Y₃Fe₂Hg (space group P4/mmm, No. 123) / r2SCAN meta-GGA (remark: not the ground state; doubtful: it relaxed to a cell whose proportions differ from the given one's by over 8%) / elastic constant C13 43.48 GPa / elastic constant C33 111.1 GPa / elastic constant C44 30.88 GPa / largest local spin magnetic moment μ_spin 2.805 μ_B / ν_VRH 0.296 / longitudinal sound speed in the polycrystalline material 3.870 km s⁻¹
HfV₂S₃Se₃ (space group P3m1, No. 156) / rVV10 / elastic constant C13 18.30 GPa / elastic constant C33 41.80 GPa / elastic constant C44 13.15 GPa / largest local spin magnetic moment μ_spin 1.149 μ_B / ν_VRH 0.268